## cinnabar (HgS) (P3_221), uniaxial strain ∥ [0001]: -0.75%
rev-vdW-DF2 results
energy relative to the unstrained structure: 0.167 meV atom⁻¹
uniaxial tensile stress (negative in compression): -0.274 GPa

## ZnCa4O5 (I4), +3.6% shear deformation between [001] and [110]
rigid-ion Morse (force field) results
energy relative to the unstrained structure: 2.627 meV atom⁻¹
σ_shear: 1.821 GPa

## zinc blende AlP (F-43m), biaxial ε∥ = -1%, (110) plane
OFR2 results
energy relative to the unstrained structure: 2.464 meV atom⁻¹
⟨σ∥⟩ (tension positive): -1.817 GPa

## Al2GaInN4 (R3m), (0001)-plane biaxial strain: -3.6%, cell clamped out of plane
DFT-PBEsol results
energy relative to the unstrained structure: 45.81 meV atom⁻¹
⟨σ∥⟩ (tension positive): -18.02 GPa

## GaPtNb (F-43m), uniaxial strain ∥ [001]: +1%
MS-PBEl results
energy relative to the unstrained structure: 0.654 meV atom⁻¹
uniaxial tensile stress (negative in compression): 1.241 GPa

## Pt (Fm-3m), biaxial ε∥ = +1.5%, (111) plane
GFN1-xTB (tight binding) results
energy relative to the unstrained structure: -3.624 meV atom⁻¹
⟨σ∥⟩ (tension positive): -0.906 GPa

## Ge2SiC (Pmm2), +3% biaxial strain in the (001) plane
PET-MAD-S 1.6 (machine-learned potential) results
remark: doubtful: it relaxed to a cell whose proportions differ from the given one's by over 8%
energy relative to the unstrained structure: 16.17 meV atom⁻¹
⟨σ∥⟩ (tension positive): 5.259 GPa

## Zn2SrO3 (Immm), biaxial ε∥ = -1.5%, (001) plane
DFT-PBEsol results
energy relative to the unstrained structure: 4.006 meV atom⁻¹
⟨σ∥⟩ (tension positive): -3.027 GPa